First-principles data

We ran r2SCAN on strontium calcium tin nitride (Sr5Ca2Sn3N2) in Cmmm and found that its perceptual lightness L* is 68, its redness (a*) is -1, its CIELAB b* is 1 and its CIELAB chroma C* is 2.
We ran r2SCAN on the Hf-Zr-In compound HfZr12In3 in P4/mmm and found that its perceptual lightness L* is 80, its redness (a*) is 1, its CIELAB b* is 3 and its CIELAB chroma C* is 3.
We ran r2SCAN on the Ti-Ni-Zn compound TiNi9Zn2 in P4/mmm and found that its perceptual lightness L* is 85, its redness (a*) is 2, its CIELAB b* is 5 and its CIELAB chroma C* is 5.
When the Ba-In compound BaIn6 in P4/nbm is calculated with r2SCAN, the perceptual lightness L* is 84, the redness (a*) is -1, the CIELAB b* is -2 and the CIELAB chroma C* is 2.
We ran r2SCAN on the Ca-Au-Ga compound CaAu3Ga3 in P21/m and found that its perceptual lightness L* is 86, its redness (a*) is 2, its CIELAB b* is 6 and its CIELAB chroma C* is 6.
We ran r2SCAN on Mg2SnN in P63/mmc and found that its perceptual lightness L* is 82, its redness (a*) is 2, its CIELAB b* is 1 and its CIELAB chroma C* is 2.
We ran r2SCAN on LuAg6O8Cl in Fm-3m and found that its perceptual lightness L* is 60, its redness (a*) is -8, its CIELAB b* is 0.00 and its CIELAB chroma C* is 8.
We ran r2SCAN on the Ti-Fe-Co compound Ti5Fe4Co in P4/mmm and found that its perceptual lightness L* is 79, its redness (a*) is 1, its CIELAB b* is 0.00 and its CIELAB chroma C* is 1.
We ran r2SCAN on Sr2La4Sn3O2 in I4/mmm and found that its perceptual lightness L* is 70, its redness (a*) is -4, its CIELAB b* is -3 and its CIELAB chroma C* is 5.
We ran r2SCAN on the Ti-Bi compound Ti8Bi in I4/mmm and found that its perceptual lightness L* is 77, its redness (a*) is 4, its CIELAB b* is 0.00 and its CIELAB chroma C* is 4.
When lanthanum palladium germanide (LaPdGe3) in I4mm is calculated with r2SCAN, the perceptual lightness L* is 81, the redness (a*) is 3, the CIELAB b* is 0.00 and the CIELAB chroma C* is 3.
When the Mg-In-Ga compound Mg8InGa2 in P-1 is calculated with r2SCAN, the perceptual lightness L* is 94, the redness (a*) is 0.00, the CIELAB b* is 0.00 and the CIELAB chroma C* is 1.
When potassium zirconium sulfide (KZrS2) in R-3m is calculated with r2SCAN, the perceptual lightness L* is 43, the redness (a*) is 3, the CIELAB b* is -22 and the CIELAB chroma C* is 22.
When sodium cadmium fluoride (Na3Cd4F12) in Im-3 is calculated with r2SCAN, the perceptual lightness L* is 8, the redness (a*) is 21, the CIELAB b* is -4 and the CIELAB chroma C* is 21.
We ran r2SCAN on tantalum gallium germanide (Ta4GaGe) in P4/mcc and found that its perceptual lightness L* is 77, its redness (a*) is 0.00, its CIELAB b* is 0.00 and its CIELAB chroma C* is 0.00.
When Ta5Tc4Os in P4/mmm is calculated with r2SCAN, the perceptual lightness L* is 82, the redness (a*) is -2, the CIELAB b* is 2 and the CIELAB chroma C* is 3.
We ran r2SCAN on Ba2Pt6GaP in R-3m and found that its perceptual lightness L* is 76, its redness (a*) is -2, its CIELAB b* is 2 and its CIELAB chroma C* is 2.
When In7Sn5 in Pmm2 is calculated with r2SCAN, the perceptual lightness L* is 95, the redness (a*) is 0.00, the CIELAB b* is 0.00 and the CIELAB chroma C* is 0.00.
We ran r2SCAN on the Pt-Cu-Ag compound Pt5CuAg2 in I4/mmm and found that its perceptual lightness L* is 86, its redness (a*) is 0.00, its CIELAB b* is 4 and its CIELAB chroma C* is 4.
We ran r2SCAN on Ba2MgPd4Sb3 in P-4m2 and found that its perceptual lightness L* is 73, its redness (a*) is 5, its CIELAB b* is 15 and its CIELAB chroma C* is 16.
When the La-Y compound La3Y in Cmmm is calculated with r2SCAN, the perceptual lightness L* is 87, the redness (a*) is -1, the CIELAB b* is 1 and the CIELAB chroma C* is 1.
When the W-Rh-Pt compound WRhPt2 in I-4m2 is calculated with r2SCAN, the perceptual lightness L* is 84, the redness (a*) is -4, the CIELAB b* is -1 and the CIELAB chroma C* is 4.
We ran r2SCAN on the Sc-Ga-Al compound Sc3Ga3Al2 in Cmcm and found that its perceptual lightness L* is 77, its redness (a*) is 0.00, its CIELAB b* is 3 and its CIELAB chroma C* is 3.
We ran r2SCAN on hexagonal YPdAl and found that its perceptual lightness L* is 75, its redness (a*) is 2, its CIELAB b* is 2 and its CIELAB chroma C* is 3.
We ran r²SCAN+rVV10 on In3BiSe in P21/m and found that its perceptual lightness L* is 78, its redness (a*) is -1, its CIELAB b* is -2 and its CIELAB chroma C* is 2.
We ran r²SCAN+rVV10 on holmium indium telluride (HoInTe2) in R-3m and found that its perceptual lightness L* is 69, its redness (a*) is 1, its CIELAB b* is -9 and its CIELAB chroma C* is 9.
We ran r²SCAN+rVV10 on BaAu2BiSb in P4/nmm and found that its perceptual lightness L* is 76, its redness (a*) is 0.00, its CIELAB b* is 0.00 and its CIELAB chroma C* is 0.00.
When Pd2V3TeS6 in P-62m is calculated with r2SCAN, the perceptual lightness L* is 74, the redness (a*) is -3, the CIELAB b* is 5 and the CIELAB chroma C* is 5.
When B2 FeRh in Pm-3m is calculated with r2SCAN, the perceptual lightness L* is 80, the redness (a*) is -1, the CIELAB b* is -3 and the CIELAB chroma C* is 3.
When scandium magnesium copper germanide (Sc3Mg3CuGe2) in P-62m is calculated with r2SCAN, the perceptual lightness L* is 80, the redness (a*) is -1, the CIELAB b* is 2 and the CIELAB chroma C* is 2.
We ran r2SCAN on the Sr-Pd-Au compound SrPd5Au7 in Imm2 and found that its perceptual lightness L* is 77, its redness (a*) is 2, its CIELAB b* is 4 and its CIELAB chroma C* is 4.
When Cu2Sb2Se5 in C2/m is calculated with r²SCAN+rVV10, the perceptual lightness L* is 70, the redness (a*) is -4, the CIELAB b* is -2 and the CIELAB chroma C* is 4.